Simulation summary

## W-doped MgZnO2 (Pmc2₁), 6.25% W_Zn, 1.3×10²¹ cm⁻³, ordered alloy, periodic array of neutral dopants, at the undoped r2SCAN lattice, site symmetry 1, no spin-orbit coupling
r²SCAN results
remark: not checked against measurements; another form is close in energy, and other methods may prefer it
computed Ē(lowest majority-spin W d gap level) − E_VBM: 1.83 eV
computed bottom of the lowest majority-spin W d level in the gap (above the valence band edge): 1.60 eV
computed top of the lowest majority-spin W d-derived in-gap level above the valence band maximum: 1.95 eV
filling of the lowest in-gap W d level (majority spin): 100 %
share on W of the lowest majority-spin W d level in the gap: 57 %